out-diffusion of sulfur at the (111) face of iridium (S coverage 1.7 nm⁻², lowest-energy subsurface site (depth ≤ 2.15 Å) → lowest-energy adsorption site) was studied in BEEF-vdW + harmonic transition-state theory on rescaled rev-vdW-DF2 geometries and vibrations (remark: not checked against measurements; metastable, as a structure with a displaced host atom lies lower), where its decadic logarithm of the 200 °C rate coefficient in s⁻¹ equals 12.8, its decadic logarithm of the 300 °C rate coefficient in s⁻¹ equals 12.9 and its decadic logarithm of the 400 °C rate coefficient in s⁻¹ equals 12.9.

near-surface O diffusion into the Si-terminated C54-TiSi2(111) slab (axes a < b < c, the most weakly bound atom of an adsorbed layer of 10.3 O atoms/nm² (7 per cell), with the others left on the surface, from its most stable site on the surface to that up to 2.15 Å deep) was studied in BEEF-vdW + harmonic transition-state theory on rescaled rev-vdW-DF2 geometries and vibrations (remark: not checked against measurements; the clean surface is partly reconstructed; metastable, as a structure with one of the layer's atoms under the surface lies lower), where its decadic logarithm of the 200 °C rate coefficient in s⁻¹ equals -19.2, its decadic logarithm of the 300 °C rate coefficient in s⁻¹ equals -13.7 and its decadic logarithm of the 400 °C rate coefficient in s⁻¹ equals -9.7.